DFT results

Within r²SCAN, MgCuAl in Imma, No. 74 is found to have a ρ of 4.10 g/cm3, a decomposition energy (negative if stable) of 9 meV per atom, a cohesive energy (E_coh) of 3.28 eV per atom and a total DOS at the Fermi energy of 0.19 per eV per atom.

double perovskite Sr2ScNbO6 in P21/c, No. 14 was studied in HSE, where its computed VBM–CBM gap equals 4.63 eV.

Within r²SCAN, the (10-11) facet of Zr27PTe26 in P-6m2, No. 187 is found to have an E_surf of 1.07 J m-2.

ScInTe3 in Fddd, No. 70 was studied in r²SCAN, where its ρ equals 5.61 g/cm3, its decomposition energy (negative if stable) equals 95 meV per atom and its cohesive energy (E_coh) equals 3.50 eV per atom.